Simulation summary

Formula & Case & Method & Remark & Result \\
\hline
2-atom tungsten nucleus on the graphene surface & lowest form found, unreacted with the surface & rev-vdW-DF2 & the same calculation in r2SCAN+rVV10 missed its lab check & binding energy per atom against isolated adatoms (positive if bound) 2.50 eV; energy to detach one atom as an isolated adatom 5.01 eV; energy per atom relative to the bulk metal 5.53 eV; binding energy per atom against free atoms (positive if bound) 3.21 eV \\
a 4-atom W cluster on bare C54-TiSi2(001) & lowest form found, unreacted with the surface & RPBE & the same calculation in r2SCAN+rVV10 missed its lab check; rests on an intact structure that is metastable against reacting with the surface; the thin slab distorts; the surface is metastable, as it has a lower form & binding energy per atom against isolated adatoms (positive if bound) 1.28 eV; energy to detach one atom as an isolated adatom 2.08 eV; energy per atom relative to the bulk metal 1.62 eV; binding energy per atom against free atoms (positive if bound) 6.03 eV; energy to split into adsorbed clusters of 2 and 2 atoms 2.58 eV \\